Calculated properties

DFT-r2SCAN run on yttrium monosilicide (space group Cmcm), chlorine displaced off-center from the yttrium lattice site (remark: not checked against measurements) finished: relative formation energy of Cl (most stable site = 0) under extreme Y-rich conditions, at which a native defect forms at no energy cost = 5.72 eV, relative formation energy of Cl (most stable site = 0) at chemical potentials midway between the two limits = 2.22 eV